With r²SCAN on r²SCAN+rVV10 geometries, we obtain for a surface W atom (bonded to 10 W, and to Hf of the adsorbate; 0.1 Å below the adsorbate-free surface's top heavy atom) beside intact adsorbed Hf(OMe)4 on bare W(110) surface (coverage 0.88 per nm²) a Bader charge of W (ground state) of -0.34 e and a Bader charge of W (with the core hole, counting its charge) of -0.95 e.